## Ag2MnPbSe4 in I-42m
DFT-HSE06 results
formation enthalpy: -0.41 eV/atom

## SnCdAg2Br6 in #146
vdW-DF3-opt1 results
formation enthalpy: -0.82 eV/atom

## MoLuO4I in #12
DFT-HSE06 results
formation enthalpy: -2.35 eV/atom

## AgKCsSb in #40
DFT-r2SCAN results
formation enthalpy: -0.48 eV/atom